{"compound": "a-InGaZnO4 at a low density of 5.53 g/cm³", "system": "O atom (bonded to 3 Ga; 3.02 Å from the defect) at interstitial H (charge -1; as a hydroxyl; nearest metals In at 2.5 Å, In at 2.7 Å, Ga at 2.9 Å, In at 3.0 Å and Ga at 3.0 Å)", "method": "HSE06 on r2SCAN geometries", "remark": "such values missed their lab check; a learned potential made the glass; it may ionize in a larger cell; metals trap two of the electrons, and in HSE06 such forms are almost never as stable as charge +1", "C_Q(¹⁷O) [MHz]": 5.27}
{"compound": "bare C54-TiSi2(001)", "system": "reaction HfCl4 → HfCl3* + Cl* at a full inhibitor layer of ethanol (bound by EtOH → C2H5O* + H*; 5.1 per nm²), 1.57 nm² cell", "method": "r2SCAN+rVV10", "remark": "not checked against measurements; other bonds change too; the inhibitors move aside, over an unknown barrier; the slab has a lower form", "final-state energy with products adsorbed, relative to reactants at infinite separation [eV]": -0.02}
{"compound": "alpha-quartz SiO2", "space_group": "P3221", "system": "(P_{Si}–N_{O}) defect complex, energetically preferred configuration in each charge state", "method": "DD-r2SCAN", "remark": "not checked against measurements", "charge-state transition level (+/0) referenced to the VBM [eV]": 3.45, "linear pressure coefficient of ε(+1/0) − E_VBM [meV/GPa]": 25, "∂(E_CBM − ε(+1/0))/∂P [meV/GPa]": 104}
{"compound": "monoclinic HfO2", "space_group": "P21/c", "system": "Zr on Hf's site, neutral, 1e20 defects/cm³", "method": "HSE06 (partly with r2SCAN force constants) + T-matrix and Boltzmann transport", "remark": "the same calculation in r2SCAN missed its lab check; the host's anharmonic force constants fit less well than usual", "average phonon-defect scattering rate at 1.5 THz due to force-constant changes only [ns⁻¹]": 0.012, "average phonon-defect scattering rate at 2 THz due to force-constant changes only [ns⁻¹]": 0.036, "average phonon-defect scattering rate at 3 THz due to force-constant changes only [ns⁻¹]": 0.25, "average phonon-defect scattering rate at 4 THz due to force-constant changes only [ns⁻¹]": 0.66, "average phonon-defect scattering rate at 6 THz due to force-constant changes only [ns⁻¹]": 0.57, "average phonon-defect scattering rate at 8 THz due to force-constant changes only [ns⁻¹]": 3.6}
{"compound": "Mo(110) (clean surface)", "system": "Cl atom (bonded to 3 Mo of the surface; one of 2 alike) of reacted TaCl5 (split into Cl3Ta (on Mo) and 2 × Cl (on Mo)), θ = 0.89 nm⁻²", "method": "RPBE ΔSCF on r2SCAN+rVV10 geometries", "remark": "its lab check passed, but had no case like this; other products may be lower", "Cl 2p3/2 core-electron binding energy (CEBE) from E_F on a scale anchored to one measured line [eV]": 199.46}
{"compound": "perovskite cell of 4 SrTiO3 units with 3 of its strontium atoms replaced by barium", "system": "lowest arrangement found, (001) film at -1% biaxial strain, space group Pm, pseudocubic axes a ≤ b", "method": "GGA-PBEsol", "remark": "not checked against measurements; functionals give different space groups; for one orientation of the dopants; omits the quantum motion that keeps real SrTiO3 non-polar; includes local shifts around the defects", "mean polar off-centring of titanium along the a axis [Å]": 0.032, "average Ti polar off-centering along b [Å]": 0.032, "average Ti polar off-centering along c [Å]": 0.145}
{"compound": "BN(ads) on NiAl(110) with Al/Ni termination", "method": "RPBE//rev-vdW-DF2", "remark": "the same calculation in rev-vdW-DF2 missed its lab check", "formation energy relative to BH3(g), NH3(g) and H2(g) [eV]": 0.03}
{"compound": "(2×2)-O/Ru(0001) (0.25 ML, hcp hollow)", "system": "Cl atom (bonded to 3 Ru of the surface) of reacted MoOCl4 (split into Cl3MoO (on O and Ru) and Cl (on Ru)), θ = 0.99 nm⁻²", "method": "PBEsol ΔSCF on r2SCAN+rVV10 geometries", "remark": "its lab check passed, but had no case like this; other products may be lower", "Cl 2p3/2 core-electron binding energy (CEBE) from E_F on a scale anchored to one measured line [eV]": 198.59}